Calculated properties

At the r2SCAN meta-GGA level, AgLuTe2 (P3m1, no. 156) shows a volume of 30.9 Å³ per atom. At the r2SCAN meta-GGA level, Cs2SiB4O9 (C2, no. 5) shows a volume of 14.2 Å³ per atom. According to DFT (PBEsol), SrCuPF (P4/nmm, no. 129) has a ratio of the middle to the lowest plasma frequency of 12.7. At the r²SCAN+rVV10 level, BaCu2P4 (Fddd) shows a formation energy of -0.59 eV per atom. At the r²SCAN+rVV10 level, HgF2 (mercury(II) fluoride) (Fm-3m, no. 225) shows a net magnetic moment of 0.00 μB per atom. According to r²SCAN+rVV10, SrPdN (P4/mmm) has a density of 6.20 g/cm³, a cohesive energy of 4.31 eV/atom and a states at Fermi level of 0.436 per eV per atom. According to r²SCAN+rVV10, Cs2Ba2AsP (P4mm, no. 99) has a formation energy of -0.92 eV per atom. According to r²SCAN+D4, Cd(OH)2 (cadmium(II) hydroxide) (Fdd2, no. 43) has a net magnetic moment of 0.00 μB per atom. At the r²SCAN, static, by perturbation theory level, Li5NbSi2O9 (P1, no. 1) shows a powder-averaged static d of 0.74 pm/V and a largest static d for like polarisations of 1.14 pm/V. According to DFT (PBE), RhAsO (P213, no. 198) has a volume of 13.7 Å³ per atom. According to r²SCAN with independent particles and HSE06's gap, at long wavelengths, Na14F13 (Fm-3m, no. 225) has a long-wave birefringence by independent particles of 0.000. According to r2SCAN meta-GGA, LiRuCuSi (R-3m, no. 166) has a formation energy of -0.32 eV per atom. At the r2SCAN meta-GGA level, Cs2O2 (Immm) shows an electronic permittivity of 2.97, a lowest optical vibration at Γ of 69 cm⁻¹, a highest vibration at Γ, with the longitudinal shift of 822 cm⁻¹ and a mean frequency of the polar vibrations of 163 cm⁻¹. At the r²SCAN+rVV10 level, Zr3O (R-3c, no. 167) shows a density of 6.74 g/cm³, an energy above competing phases of -14 meV/atom, a cohesive energy of 6.75 eV/atom and a states at Fermi level of 0.34 per eV per atom. According to DD-r²SCANH with spin-orbit coupling, AlAsO3 (aluminum arsenite) (Pnma, no. 62) has a calculated band gap of 5.67 eV. According to r2SCAN meta-GGA, NaZr2CO2 (P-3m1) (wavelength: 633, thickness: 10) has a least plasma energy over polarisations of 0.54 eV, a width of the clear window above the lowest plasmon of 0.43 eV, a reflectance at 633 nm of 12 %, a plasmonic quality −ε1/ε2 at 633 nm of 0.00, a lightness L* of 51 and a redness a* of -2. At the HSE06 hybrid DFT level, CaAgBr3 (R-3c, no. 167) shows a calculated least direct gap of 4.44 eV. At the r²SCAN+rVV10 level, LuCI (C2/m, no. 12) shows a net magnetic moment of 0.00 μB per atom. According to PBEsol, of the electrons alone, at long wavelengths, Sr2ScAsO6 (I4/m) has a refractive index of 2.103 and a birefringence of 0.006. At the r2SCAN meta-GGA level, Li2Ge2O5 (P4/nmm) shows a volume of 10.3 Å³ per atom. At the DFT (PBEsol) level, Mg2Ir5SiB2 (P4/mbm, no. 127) shows a mean linear thermal expansion at 300 K in the full quasi-harmonic approximation by PBEsol of 8.0 10⁻⁶/K and a share of the other modes' expansion at 300 K that stiffening modes cancel, by PBEsol of 0.0 %. At the r²SCAN+rVV10 level, Li6HgBi (P-6m2, no. 187) shows a volume of 20.3 Å³ per atom. According to r²SCAN with spin-orbit coupling, InSeCl (indium selenide chloride) (Cm, no. 8) has a valley splitting of the valence edge in r2SCAN of 37 meV. According to vdW-DF3-opt2, MoSeS (molybdenum sulfide selenide) (P3m1, no. 156) has a volume of 18.8 Å³ per atom. At the r2SCAN meta-GGA level, ScI3Cl2 (C2/m) shows an electronic permittivity of 3.67. According to a learned potential, on a structure that the potential relaxed and DFT didn't, Na5CaRh2Ge2 (P4mm) has a volume by a learned potential, on a structure that it relaxed and DFT didn't of 26.56 Å³ per atom, a formation energy by a learned potential, on a structure that it relaxed and DFT didn't of -0.338 eV per atom and an energy above rivals by a learned potential, on a structure that it relaxed and DFT didn't of 72 meV per atom. At the HSE06 hybrid DFT level, Ge2ON2 (Cmc21) shows a calculated least direct gap of 4.65 eV. According to r2SCAN meta-GGA, LuMgPd2 (P4/mmm, no. 123) has a density of 9.49 g/cm³, an energy above competing phases of 33 meV/atom, a cohesive energy of 4.36 eV/atom and a states at Fermi level of 0.52 per eV per atom. According to r2SCAN meta-GGA, LiInHfBr6 (R3, no. 146) has a volume of 32.4 Å³ per atom. According to r²SCAN+rVV10, KBaInBr4 (Cc, no. 9) has a largest Brillouin figure n⁷p²/ρv of 812.5 10⁻⁹ m² s/kg, a change of the mean refractive index with pressure of 39.12 10⁻³ per GPa, a largest stress-optic coefficient of 39.3 per TPa and a largest acousto-optic figure of merit for longitudinal sound of 66.53 10⁻¹⁵ s³/kg. At the HSE06 hybrid DFT level, BaCuSeF (P4/nmm, no. 129) shows a volume of 20.7 Å³ per atom. At the HSE06 hybrid DFT level, Sn3BrF5 (P21/c, no. 14) shows a calculated least direct gap of 3.97 eV.